First-principles data

## single Zn adatom at a densely packed step edge of Al(100)
r2SCAN+rVV10 results
energy change on moving from the terrace to the foot of the step: -0.156 eV

## one Pd adatom at the A step of Ru(0001), the step with a square microfacet
RPBE results
energy change on moving from the terrace to the foot of the step: -0.795 eV